* gas-phase reaction Pt(Me-amd)2 → Pt(Me-amd) + Me-amd, Me-amd: N,N'-dimethylacetamidinato: a collision-limit estimate on PBE0-D3(BJ) (remark: not checked against measurements) log10 of an upper bound on the high-pressure rate constant in s⁻¹ (200 °C) -28.6, log10 of an upper bound on the high-pressure rate constant in s⁻¹ (300 °C) -19.8, log10 of an upper bound on the high-pressure rate constant in s⁻¹ (400 °C) -13.6
* gas-phase reaction RuCp(allyl)(CO) → Ru(allyl)(CO) + Cp: a collision-limit estimate on ωB97M-V//PBE0-D3(BJ) (remark: not checked against measurements; unsure, as CCSD(T) disagrees) log10 of an upper bound on the high-pressure rate constant in s⁻¹ (200 °C) -25.4, log10 of an upper bound on the high-pressure rate constant in s⁻¹ (300 °C) -17.3, log10 of an upper bound on the high-pressure rate constant in s⁻¹ (400 °C) -11.5
* the gas-phase reaction BPh3 → BPh2 + Ph: a collision-limit estimate on ωB97M(2)//PBE0-D3(BJ) (remark: not checked against measurements) log10 of an upper bound on the high-pressure rate constant in s⁻¹ (200 °C) -34.0, log10 of an upper bound on the high-pressure rate constant in s⁻¹ (300 °C) -24.3, log10 of an upper bound on the high-pressure rate constant in s⁻¹ (400 °C) -17.5
* gas-phase reaction Ga(hfac) → Ga + hfac, hfac: hexafluoroacetylacetonato: a collision-limit estimate on ωB97M(2)//PBE0-D3(BJ) (remark: not checked against measurements) log10 of an upper bound on the high-pressure rate constant in s⁻¹ (200 °C) -32.1, log10 of an upper bound on the high-pressure rate constant in s⁻¹ (300 °C) -23.4, log10 of an upper bound on the high-pressure rate constant in s⁻¹ (400 °C) -17.3
* gas-phase reaction GaMe2(OMe) → GaMe2 + OMe: a collision-limit estimate on PBE0-D3(BJ) (remark: not checked against measurements) log10 of an upper bound on the high-pressure rate constant in s⁻¹ (200 °C) -22.9, log10 of an upper bound on the high-pressure rate constant in s⁻¹ (300 °C) -15.7, log10 of an upper bound on the high-pressure rate constant in s⁻¹ (400 °C) -10.6
* gas-phase reaction GaBr3(NMe3) → GaBr3 + NMe3: a collision-limit estimate on ωB97M(2)//PBE0-D3(BJ) (remark: not checked against measurements) log10 of an upper bound on the high-pressure rate constant in s⁻¹ (200 °C) 1.6, log10 of an upper bound on the high-pressure rate constant in s⁻¹ (300 °C) 4.6, log10 of an upper bound on the high-pressure rate constant in s⁻¹ (400 °C) 6.7
* gas-phase reaction [InF3]2 → 2 InF3: a collision-limit estimate on ωB97M-V//PBE0-D3(BJ) (remark: not checked against measurements) log10 of an upper bound on the high-pressure rate constant in s⁻¹ (200 °C) -3.7, log10 of an upper bound on the high-pressure rate constant in s⁻¹ (300 °C) 0.1, log10 of an upper bound on the high-pressure rate constant in s⁻¹ (400 °C) 2.8
* gas-phase reaction Ba(tfac)2 → Ba(tfac) + tfac, tfac: trifluoroacetylacetonato: a collision-limit estimate on CCSD(T)//PBE0-D3(BJ) (remark: not checked against measurements) log10 of an upper bound on the high-pressure rate constant in s⁻¹ (200 °C) -34.6, log10 of an upper bound on the high-pressure rate constant in s⁻¹ (300 °C) -25.0, log10 of an upper bound on the high-pressure rate constant in s⁻¹ (400 °C) -18.2
* gas-phase reaction In(NMe2)(OiPr)2 → In(OiPr)2 + NMe2: a collision-limit estimate on ωB97M-V//PBE0-D3(BJ) (remark: not checked against measurements) log10 of an upper bound on the high-pressure rate constant in s⁻¹ (200 °C) -5.7, log10 of an upper bound on the high-pressure rate constant in s⁻¹ (300 °C) -1.4, log10 of an upper bound on the high-pressure rate constant in s⁻¹ (400 °C) 1.7
* the gas-phase reaction Sc(OSiMe3)3 → Sc(OSiMe3)2 + OSiMe3: a collision-limit estimate on PBE0-D3(BJ) (remark: not checked against measurements) log10 of an upper bound on the high-pressure rate constant in s⁻¹ (200 °C) -40.5, log10 of an upper bound on the high-pressure rate constant in s⁻¹ (300 °C) -30.2, log10 of an upper bound on the high-pressure rate constant in s⁻¹ (400 °C) -23.0
* gas-phase reaction WF2Cl4 → WF2Cl3 + Cl: a collision-limit estimate on ωB97M-V//PBE0-D3(BJ) (remark: not checked against measurements) log10 of an upper bound on the high-pressure rate constant in s⁻¹ (200 °C) -5.7, log10 of an upper bound on the high-pressure rate constant in s⁻¹ (300 °C) -1.6, log10 of an upper bound on the high-pressure rate constant in s⁻¹ (400 °C) 1.2
* gas-phase reaction SnH3(NEtMe) → SnH2(NEtMe) + H: a collision-limit estimate on CCSD(T)//PBE0-D3(BJ) (remark: not checked against measurements) log10 of an upper bound on the high-pressure rate constant in s⁻¹ (200 °C) -16.6, log10 of an upper bound on the high-pressure rate constant in s⁻¹ (300 °C) -10.7, log10 of an upper bound on the high-pressure rate constant in s⁻¹ (400 °C) -6.6
* gas-phase reaction SiCl3(NHEt) → SiCl3 + NHEt: a collision-limit estimate on ωB97M-V//PBE0-D3(BJ) (remark: not checked against measurements) log10 of an upper bound on the high-pressure rate constant in s⁻¹ (200 °C) -29.3, log10 of an upper bound on the high-pressure rate constant in s⁻¹ (300 °C) -20.8, log10 of an upper bound on the high-pressure rate constant in s⁻¹ (400 °C) -14.8
* gas-phase reaction GeH2(PH3) → GeH2 + PH3: a collision-limit estimate on ωB97M(2)//PBE0-D3(BJ) (remark: not checked against measurements) log10 of an upper bound on the high-pressure rate constant in s⁻¹ (200 °C) 7.5, log10 of an upper bound on the high-pressure rate constant in s⁻¹ (300 °C) 9.1, log10 of an upper bound on the high-pressure rate constant in s⁻¹ (400 °C) 10.1
* gas-phase reaction SiF3(OiPr) → SiF2(OiPr) + F: a collision-limit estimate on ωB97M-V//PBE0-D3(BJ) (remark: not checked against measurements) log10 of an upper bound on the high-pressure rate constant in s⁻¹ (200 °C) -57.8, log10 of an upper bound on the high-pressure rate constant in s⁻¹ (300 °C) -44.7, log10 of an upper bound on the high-pressure rate constant in s⁻¹ (400 °C) -35.4
* gas-phase reaction MoF2Cl3 → MoFCl3 + F: a collision-limit estimate on CCSD(T)//PBE0-D3(BJ) (remark: not checked against measurements) log10 of an upper bound on the high-pressure rate constant in s⁻¹ (200 °C) -19.5, log10 of an upper bound on the high-pressure rate constant in s⁻¹ (300 °C) -13.1, log10 of an upper bound on the high-pressure rate constant in s⁻¹ (400 °C) -8.6